A random solid solution of VₓRu₁₋ₓO₂ (x = 0.5) (No. 51) was studied in r²SCAN+U, where its ΔH_mix equals 18.9 meV atom⁻¹, its interaction parameter Ω equals 0.227 eV per shared site, its total spin moment per atom equals 0.16 μB per atom, its ρ equals 5.85 g/cm³ and its V/V_Vegard − 1 equals 0.5 %.